{"formula": "Pt3NiSi4", "sg": "Pm", "case": "-0.5% biaxial strain in the (001) plane", "xc": "DFT-PBE", "density of states within about 0.2 eV of the Fermi energy [states/eV per atom]": 0.294, "strain energy [meV per atom]": 0.650, "average in-plane normal stress (+ tensile, − compressive) [GPa]": -1.305}
{"formula": "α-CsPbI3", "case": "at 3 GPa", "xc": "DFT-PBE", "remark": "without LO-TO splitting", "highest Γ-point phonon frequency [cm-1]": 116}
{"formula": "B1 CaTe", "xc": "DFT-PBEsol", "mean electronic dielectric constant ε_∞": 6.870, "n_∞ (orientational average)": 2.621, "n_e − n_o": 0.000}
{"formula": "InGaAl2P4", "sg": "P-42m", "xc": "MACE-MPA-0+D3(BJ) (machine-learned potential)", "cell volume per atom [Å3/atom]": 21.6}
{"formula": "ScFeGe", "sg": "P-62m", "case": "spins ferromagnetic", "xc": "DFT-PBE", "cell volume per atom [Å3/atom]": 16.0}
{"formula": "hcp Co", "case": "+2.4% biaxial strain in the (0001) plane", "xc": "DFT-r2SCAN", "remark": "doubtful: the result may have an error that comes from the set-up or the analysis", "lowest optical phonon frequency at Γ (imaginary shown as negative) [cm-1]": -224.6}
{"formula": "GaBP2", "sg": "R3m", "case": "+1% uniaxial strain along [0001]", "xc": "DFT-PBE", "cell volume per atom [Å3/atom]": 16.2}
{"formula": "Li2CdSnSi2", "sg": "R3m", "xc": "MACE-MPA-0 (machine-learned potential)", "remark": "without LO-TO splitting", "highest Γ-point phonon frequency [cm-1]": 337}
{"formula": "MgCuO2", "sg": "P3m1", "xc": "MACE-MPA-0 (machine-learned potential)", "remark": "without LO-TO splitting", "highest Γ-point phonon frequency [cm-1]": 541}
{"formula": "GaB3P4", "sg": "P-43m", "xc": "PET-OMat-S (machine-learned potential)", "VRH shear modulus G [GPa]": 97.42, "Young's modulus (Voigt–Reuss–Hill average) [GPa]": 233.1, "stiffness matrix element C11 [GPa]": 231.4, "stiffness matrix element C12 [GPa]": 76.20, "stiffness matrix element C44 [GPa]": 113.4, "Poisson's ratio (Hill)": 0.196}
{"formula": "TiN", "sg": "P63/mmc", "xc": "DFT-PBE", "bulk modulus B_0 [GPa]": 276, "experimental value": "TiN (Fm-3m): bulk modulus = 277 GPa"}
{"formula": "ThPt2Ge2", "sg": "P4/nmm", "case": "-1% biaxial strain in the (001) plane", "xc": "PET-OMat-S (machine-learned potential)", "cell volume per atom [Å3/atom]": 19.3}